Calculated properties

compound & case & method & remark & stretching force constant between Cl and Ga (the 2 nearest Ga) [eV/Å²] & stretching force constant between Cl and Ga (the 3rd to 4th nearest Ga) [eV/Å²] \\
\hline
GaSb & substitutional chlorine impurity at the antimony site (ClSb), net charge +2 e & r2SCAN & rough, as an atom is too loosely held to be harmonic & -0.1 & -0.6 \\